First-principles data

BaNi2P4 [I4/mmm], La substituting for Ba, 1 in 4
functional: MACE-MPA-0 (machine-learned potential)
substitution energy: -0.25 eV